Simulation summary

Formula	Case	Method	Remark	Result
SiO₂(101) (α-cristobalite, 4.9 single silanols/nm²)	reaction O-Pd(acac)* + N2H4 → O-Pd(NHNH2)* + Hacac (co-reactant's ligand exchange; following O-H* + Pd(acac)2 → O-Pd(acac)* + Hacac; the grafted Pd is bonded to one O and one OH of the surface), lateral cell size 1.63 nm²	HSE06-D3(BJ)//r²SCAN+rVV10	-	computed thin-slab band gap with surface states for the starting surface 4.13 eV; ε_HOMO of the starting slab relative to the vacuum level -6.67 eV; position of the initial slab's lowest empty electronic state relative to E_vac -2.54 eV; computed thin-slab Eg at the TS including surface states 3.58 eV
hydrogen-terminated germanium (111) with one Ge-H bond per top-layer atom	etch step (*Ge)2GeF2 → the surface without it + GeF2(g) (GeF2 leaving; once the site has reacted with 1 HF), 1.25 nm² slab model	HSE06-D3(BJ)//r²SCAN+rVV10	its k-points omit Γ, so the gap may be too wide; the saddle covers only part of the step; the saddle may be that of another motion	computed Eg of the thin slab at the TS, surface states included 0.55 eV
H-terminated Si₀.₅Ge₀.₅(100)-(2×1) with one H per dimer atom	etch step (*Ge)(*GeH)(*Si)SiH → the surface without it + SiH2(g) (SiH2 leaving, with its neighbour's H), at the Si that starts bonded to H at 1.49, Si at 2.36, Ge at 2.40 and Ge at 2.45 Å, whose 2.40 Å bond breaks, whose 2.36 Å bond breaks, whose 2.45 Å bond breaks, 1.22 nm² cell	r²SCAN+rVV10	its k-points omit Γ, so the gap may be too wide; one random arrangement of the alloy	computed electronic band gap of the thin slab prior to the step, with surface states included 1.68 eV
hydroxylated α-Al₂O₃ (0001) with a bridging OH density of 15.3 nm⁻²	reaction O-H* + BEt3 → O-BEt2* + C2H6 (first ligand exchange), lateral cell size 1.37 nm²	HSE06-D3(BJ)//r²SCAN+rVV10	-	computed thin-slab band gap with surface states for the starting surface 5.65 eV; ε_HOMO of the starting slab relative to the vacuum level -6.32 eV; position of the initial slab's lowest empty electronic state relative to E_vac -0.67 eV
(2×1) Si(100) with one hydrogen atom chemisorbed on each atom of the surface dimers	etch step Br2(g) → Br (held as an anion, near the surface but with no covalent bond to it) + Br (on a further Si and its neighbour Si), with the surface's Si-Si parted (the first reaction of Br2 near the Si-Si dimer bond of (*Si)2(*SiH)SiBr), 1.18 nm² slab model	HSE06-D3(BJ)//r²SCAN+rVV10	its k-points omit Γ, so the gap may be too wide	computed electronic band gap of the thin slab prior to the step, with surface states included 2.10 eV; position of the slab's highest filled level prior to reaction, with the vacuum level set to zero -5.71 eV; lowest unoccupied orbital energy of the initial slab on the absolute vacuum scale -3.61 eV; computed Eg of the thin slab at the TS, surface states included 1.78 eV; computed band gap of the thin slab with adsorbed products, including surface states 1.65 eV
hexagonal wurtzite ZnO(0001) hydroxylated to 5.6 bridging OH per nm²	etch step *Zn + *OH + HF(g) + HF(g) → *Zn-F + HF(g) + H2O(g) (HF turning OH into H2O, with a second HF as the proton's relay), 1.08 nm² slab model	HSE06-D3(BJ)//r²SCAN+rVV10	the polar slab has an unscreened field	computed electronic band gap of the thin slab prior to the step, with surface states included 2.82 eV; position of the slab's highest filled level prior to reaction, with the vacuum level set to zero -4.97 eV; lowest unoccupied orbital energy of the initial slab on the absolute vacuum scale -2.14 eV; computed post-step slab gap (thin slab, incl. surface states, free of gaseous products) 2.87 eV; highest occupied eigenvalue of the reacted slab, referenced to the vacuum level, with no gas-phase products present -5.63 eV; lowest unoccupied eigenvalue of the reacted slab, referenced to the vacuum level, with no gas-phase products present -2.76 eV
β-Si3N4(0001) with 6.0 NH2 and 6.0 NH per nm²	reaction N-Zr(C5H5)(NH2)(NMe2)* + NH3 → N-Zr(C5H5)(NH2)2* + HNMe2 (co-reactant's ligand exchange; following N-H* + ZrCp(NMe2)3 → N-Zr(C5H5)(NMe2)2* + HNMe2 and then N-Zr(C5H5)(NMe2)2* + NH3 → N-Zr(C5H5)(NH2)(NMe2)* + HNMe2; the grafted Zr is bonded to one NH of the surface), 1.50 nm² cell	r²SCAN+rVV10	-	computed E_LUMO − E_HOMO of the thin slab after the step (surface states counted, any volatile product removed) 3.31 eV
hydroxylated monoclinic ZrO2(001), with 7.5 bridging OH per nm²	reaction O-H* + TaCl5 → O-TaCl4* + HCl (first ligand exchange), 1.07 nm² cell	r²SCAN+rVV10	-	computed thin-slab band gap with surface states for the starting surface 4.39 eV; computed E_LUMO − E_HOMO of the thin slab after the step (surface states counted, any volatile product removed) 3.54 eV
clean AlN(0001)-2×2 with Al adatoms	reaction PH3(g) → PH2* + H* (dissociative adsorption; PH2 goes to the Al rest atom and H to the Al adatom) at an adatom and the nearest rest atom (bare Al and bare Al), 1.00 nm² cell	r²SCAN+rVV10	its k-points omit Γ, so the gap may be too wide	computed thin-slab band gap with surface states for the starting surface 1.51 eV; computed thin-slab Eg at the TS including surface states 1.29 eV
clean AlAs(110)	reaction H2Se(g) → SeH* + H* (dissociative adsorption; SeH goes to the Al atom and H to the As atom) at two bonded surface atoms (bare Al and bare As), 1.36 nm² cell	HSE06-D3(BJ)//r²SCAN+rVV10	its k-points omit Γ, so the gap may be too wide	computed thin-slab band gap with surface states for the starting surface 2.20 eV; ε_HOMO of the starting slab relative to the vacuum level -6.00 eV; position of the initial slab's lowest empty electronic state relative to E_vac -3.80 eV; computed thin-slab Eg at the TS including surface states 2.26 eV; computed thin-slab band gap including surface states with the products adsorbed 2.18 eV